Computed values

GGA-PBEsol predicts that Zn substituting for B (site 2 of 2) in SrB4O7 [Pmn21] (1 in 16) (remark: doubtful: the cell isn't fully relaxed) has a net spin moment of the cell of 1 μB and a largest spin moment on one atom of 0.187 μB.

HISS gives AlN [F-43m] a calculated widest gap near the Fermi level of 5.324 eV and a calculated gap between filled and empty levels of 5.324 eV. In the lab, it shows a band gap of 5.4 eV (zincblende, 0 K).

r2SCAN+SOC gives neutral V_Ag (6-fold site) in LaAg₅ [F4̄3m, No. 216] (La-rich limit, 24-atom supercell) a formation energy of 0.49 eV.

vdW-DF-C09 predicts that Mo substituting for Si in beta-Y2Si2O7 [C2/m] (1 in 6) (remark: doubtful: it includes the strain energy of another functional's geometry) has a substitution energy of 4.75 eV.

GGA-PBEsol gives Ti substituting for Hf in HfZrV4 [F-43m] (1 in 4) a density of states within about 0.4 eV of the Fermi level of 1.805 states/eV per atom.

LDA predicts that Co₄Ni₆CuRu [I4/mmm, No. 139] has a density of states within about 0.4 eV of the Fermi level of 1.288 states/eV per atom, a spin polarisation near the Fermi level of -44.60 % and a largest spin moment on one atom of 1.755 μB.

r2SCAN+rVV10 gives Pb₂Bi₂S₅ [P3̄m1, No. 164] a volume of 26.2 Å³ per atom.

r2SCAN+D3(BJ)-ATM predicts that ordered Ba₀.₅Sr₀.₅Ge [Pmc2₁, No. 26] has a density of states within about 0.2 eV of the Fermi level of 0.269 states/eV per atom.